Computed values

Calculations on the surface dissociation step Al(CH2CHCH2)I* + * → Al(CH2CHCH2)* + I* on Al/Co-terminated CoAl(110) with harmonic transition-state theory on r²SCAN+rVV10//rev-vdW-DF2 (remark: the same calculation in rev-vdW-DF2 missed its lab check on barriers; the slab's lower magnetic state isn't used) yield a log10(k1/s⁻¹), forward step, T = 200 °C of 11.3, a log10(k1/s⁻¹), forward step, T = 300 °C of 11.4, a log10(k1/s⁻¹), forward step, T = 400 °C of 11.5 and a lg(k_rev/s⁻¹) at 300 °C, site-normalised, unit coverages of 6.4.
With r²SCAN, we obtain for Al [Fm-3m] (under [100] uniaxial compressive stress) a lateral strain ε_lat parallel to [010] at 0.8% axial shortening of 0.3 %, a lateral strain ε_lat parallel to [010] at 2% axial shortening of 0.7 %, a lateral strain ε_lat parallel to [010] at 4% axial shortening of 1.4 %, a lateral strain ε_lat parallel to [010] at 6% axial shortening of 2.3 %, a lateral strain ε_lat parallel to [010] at 8% axial shortening of 3.3 % and a lateral strain ε_lat parallel to [010] at 10% axial shortening of 4.3 %.
Calculations on the OH⁺ + SnCl + 2e⁻ fragmentation channel of gas-phase SnCl(OH) under electron impact with B2GP-PLYP-D3(BJ)//ωB97X-D3(BJ) (remark: not checked against measurements) yield a thermodynamic threshold energy at 0 K of 16.93 eV.
With PBEsol on rescaled r²SCAN geometries (VASP), we obtain for As substituting for Si at an extrinsic stacking fault (ESF) on (111) in Si [Fd-3m] (0 charge state, dopant plus its carrier as at high doping levels, with respect to its bulk site) (remark: not checked against measurements) a site energy at 1.2 Å from the fault center (cubic stacking) of 0.010 eV, a site energy ΔE in a hexagonal (ABA) stacking environment, 2.0 Å from the central plane of the planar defect of -0.005 eV and a site energy at 5.1 Å from the fault center (cubic stacking) of -0.008 eV.